Q: What does PBE give for Al on the Si site (Al<sub>Si</sub>) (site 5 of 5) in trigonal C6 Si5 Sn1 (space group P3m1, no. 156) (1 out of 15)?
A: The substitution energy is 0.81 eV.

Q: What does r2SCAN give for the cubic sodium hexafluorobismuthate(0 0 1) surface (space group Fm-3m, no. 225) (t<sub>film</sub> = 8.6 Å)?
A: The mean distance to the nearest neighbour is 2.036 Å, the distance between the film's outermost nuclei is 8.526 Å and the shortest distance between two atoms is 1.980 Å.

Task: estimate the LDA result for the (010) surface of NbWB2 (space group Amm2) (8.0 Å film).
Answer: work function 4.68 eV

Q: What does HSE06@PBE give for the zinc-blende SiGe(1 1 0) surface (space group F-43m, no. 216) (H-terminated 3.9 Å slab)?
A: The electron affinity is 2.50 eV.

Experiment gives bulk HfO2 (phase not stated) a band gap of 5.8 eV (approximate).
Task: estimate the HSE06@PBE result for the anatase hafnium oxide(0 0 1) surface (space group I4<sub>1</sub>/amd, no. 141) (t<sub>film</sub> = 13.1 Å).
Answer: calculated band gap 5.44 eV

Task: estimate the HSE06@PBE result for the tetragonal Al1 In2 Sb3(1 0 0) surface (space group I-4m2, no. 119) (t<sub>film</sub> = 9.1 Å).
Answer: electron affinity 3.65 eV

Q: What does rev-vdW-DF2 give for a sheet of Sn2SSe3 (space group Pc) (1 layer)?
A: The hole mass (harmonic mean over directions) is 0.431 m_e.

Q: What does PBE give for cubic tin disulfide (space group Fd-3m, no. 227)?
A: The lattice constant a is 10.56 Å.

Q: What does HSE06@PBE give for the (010) surface of Al4As3F3 (space group Cm) (4.0 Å film)?
A: The ionization potential is 6.38 eV.

Task: estimate the PBEsol result for WSiC2 (space group P3m1).
Answer: formation energy 0.30 eV per atom

Task: estimate the r2SCAN result for Se on the P site (Se<sub>P</sub>) (site 1 of 2) in rhombohedral Al2 As1 P1 (space group R3m, no. 160) (1 out of 8) (remark: doubtful).
Answer: calculated widest gap near the Fermi level 1.276 eV

Q: What does r2SCAN give for the (111) surface of fluorite-type CoSi2 (space group Fm-3m) (12.3 Å film)?
A: The surface energy is 1.67 J/m².

Task: estimate the PBEsol result for the (101) surface of LuBa2Cu3O6 (space group P4/mmm) (10.9 Å film).
Answer: work function 3.49 eV

Q: What does HSE06@PBE give for orthorhombic Cd4 Se3 Te1 (space group Amm2, no. 38)?
A: The calculated band gap is 0.94 eV.

Q: What does LDA give for the rhombohedral Co1 Rh1(10-10) surface (space group R-3m, no. 166) (t<sub>film</sub> = 4.5 Å)?
A: The density of states within about 0.2 eV of the Fermi level is 1.677 states/eV per atom, the spin polarisation near the Fermi level is -14.86 % and the largest spin moment on one atom is 1.850 μB.

Task: estimate the LDA result for the hexagonal chromium phosphide(11-20) surface (space group P6<sub>3</sub>/mmc, no. 194) (t<sub>film</sub> = 7.6 Å) (remark: doubtful).
Answer: mean distance to the nearest neighbour 2.209 Å, distance between the film's outermost nuclei 6.194 Å and shortest distance between two atoms 2.142 Å

Task: estimate the PBE result for a (010) slab of Pt1 Si2 Ti1 (ca. 13 Å thick, in the ordered crystal's own setting, outermost Pt sites occupied by Pd).
Answer: mean distance to the nearest neighbour 2.500 Å, height between the outermost atoms 11.95 Å and distance from a replaced site to the nearest atom of the rest of the film 2.433 Å

Task: estimate the PBEsol result for Zr on the W site (Zr<sub>W</sub>) (next to 4 Mo and 4 W) in orthorhombic Mo1 W1 (space group Pmmm, no. 47) (6.25% Zr-doped).
Answer: density of states within about 0.4 eV of the Fermi level 0.511 states/eV per atom

Task: estimate the PBEsol result for Sb substituting for Sn (next to 4 Si) in SnGeSi (space group P3m1) (1 in 8).
Answer: density of states within about 0.4 eV of the Fermi level 0.209 states/eV per atom

Task: estimate the HSE06@PBE result for a two-dimensional structure of monoclinic Mo1 Se1 Te1 (space group C2/m, no. 12) (number of layers: 1).
Answer: calculated smallest direct gap 1.662 eV

Task: estimate the r2SCAN result for the (010) surface of Pb3GeSn2 (space group Imm2) (13.9 Å film).
Answer: work function 4.41 eV

In experiments on MgF2 (P42/mnm), the formation enthalpy is -1120 kJ/mol (298 K).
Q: What does PBEsol give for rutile MgF2 (space group P42/mnm) (remark: doubtful: it includes the strain energy of another functional's geometry)?
A: The formation energy is -3.54 eV per atom.

Q: What does MACE-MPA-0+D3(BJ) (machine-learned potential) give for a neutral Sb-on-Se antisite (Sb<sub>Se</sub>) (3-fold site) in orthorhombic antimony selenide (space group Pnma, no. 62) (Se-rich case, periodic cell with 40 atoms)?
A: The formation energy is 1.69 eV.

Q: What does rSCAN give for Pt on the Ni site (Pt<sub>Ni</sub>) (site 2 of 2) in monoclinic Co1 Ni3 Si8 (space group C2/m, no. 12) (1 out of 9) (remark: doubtful: it includes the strain energy of another functional's geometry)?
A: The substitution energy is 0.06 eV.